We ran the study of doping limits (r²SCAN, against HSE06's band edges) on TlLa3O6 (space group Ia-3) and found that its p-type doping limit above the VBM is 1.35 eV, its n-type doping limit below the conduction band minimum is 0.66 eV and its lesser of the p-type doping limit above EV and the n-type doping limit below EC is 0.66 eV.

When Rb3Y3Se4S2 (space group Cmcm) is calculated with the study of doping limits (r²SCAN, against HSE06's band edges), the p-type doping limit above the VBM is -0.22 eV and the n-type doping limit below the conduction band minimum is -0.75 eV.

We ran the study of doping limits (r²SCAN, against HSE06's band edges) on Ba2YBiO6 (space group R-3) and found that its p-type doping limit above the VBM is 1.15 eV and its n-type doping limit below the conduction band minimum is 0.58 eV.

We ran the study of doping limits (r²SCAN, against HSE06's band edges) on tetragonal lead titanate and found that its p-type doping limit above the VBM is 0.27 eV and its n-type doping limit below the conduction band minimum is 0.57 eV.

When magnesium germanium phosphide (MgGeP2) (space group I-42d) is calculated with the study of doping limits (r²SCAN, against HSE06's band edges), the p-type doping limit above the VBM is 0.39 eV, the n-type doping limit below the conduction band minimum is 0.18 eV and the lesser of the p-type doping limit above EV and the n-type doping limit below EC is 0.18 eV.

We ran the study of doping limits (r²SCAN, against HSE06's band edges) on Al2Si34C35O (space group Pm) and found that its p-type doping limit above the VBM is 0.77 eV, its n-type doping limit below the conduction band minimum is 0.43 eV and its lesser of the p-type doping limit above EV and the n-type doping limit below EC is 0.43 eV.

When half-Heusler HfPtSn is calculated with the study of doping limits (r²SCAN+rVV10, against HSE06's band edges), the p-type doping limit above the VBM is -0.74 eV and the n-type doping limit below the conduction band minimum is -0.42 eV.

We ran the study of doping limits (r²SCAN+rVV10, against HSE06's band edges) on Li4MgGe2Se7 (space group Cc) and found that its p-type doping limit above the VBM is 0.81 eV, its n-type doping limit below the conduction band minimum is 1.38 eV and its lesser of the p-type doping limit above EV and the n-type doping limit below EC is 0.81 eV.

We ran the study of doping limits (r²SCAN, against HSE06's band edges) on LuIn3O6 (space group Ia-3) and found that its p-type doping limit above the VBM is 0.93 eV and its n-type doping limit below the conduction band minimum is -1.31 eV.

When Hf2TeS3 (space group R-3m) is calculated with the study of doping limits (r²SCAN+rVV10, against HSE06's band edges), the p-type doping limit above the VBM is -0.04 eV and the n-type doping limit below the conduction band minimum is -1.25 eV.

We ran the study of doping limits (r²SCAN, against HSE06's band edges) on ZrSn3O8 (space group Cmmm) and found that its p-type doping limit above the VBM is 0.77 eV.

We ran the study of doping limits (r²SCAN+rVV10, against HSE06's band edges) on Hg3SeS2 (space group Cc) and found that its p-type doping limit above the VBM is 0.06 eV.

When MgBe4Se5 (space group I-4) is calculated with the study of doping limits (r²SCAN+rVV10, against HSE06's band edges), the p-type doping limit above the VBM is -0.34 eV and the n-type doping limit below the conduction band minimum is 0.59 eV.

We ran the study of doping limits (r²SCAN+rVV10, against HSE06's band edges) on Na4P2Se6 (space group P21/c) and found that its p-type doping limit above the VBM is 0.94 eV, its n-type doping limit below the conduction band minimum is 0.88 eV and its lesser of the p-type doping limit above EV and the n-type doping limit below EC is 0.88 eV.

We ran the study of doping limits (r²SCAN, against HSE06's band edges) on MgIn2SiN4 (space group Pmn2_1) and found that its p-type doping limit above the VBM is 1.28 eV and its n-type doping limit below the conduction band minimum is -0.42 eV.

We ran the study of doping limits (r²SCAN+rVV10, against HSE06's band edges) on NbWS3Cl (space group P3m1) and found that its p-type doping limit above the VBM is -0.59 eV and its n-type doping limit below the conduction band minimum is 0.86 eV.